Compound	System	Functional	Remark	log10 k_fwd (s⁻¹ per site, unit coverages) at 200 °C	log10 k_fwd (s⁻¹ per site, unit coverages) at 300 °C	log10 k_fwd (s⁻¹ per site, unit coverages) at 400 °C	300 °C reverse rate constant per site at unit coverages, log10(k/s⁻¹)
reaction Ru(dmbd)* + O* → Ru(CH3C(CH)C(CH2)CH3)* + OH* on Ru(10-15)	dmbd: 2,3-dimethylbutadiene	harmonic transition-state theory on r2SCAN+rVV10//rev-vdW-DF2	the same calculation in rev-vdW-DF2 missed its lab check on barriers	-3.1	-0.2	1.8	2.0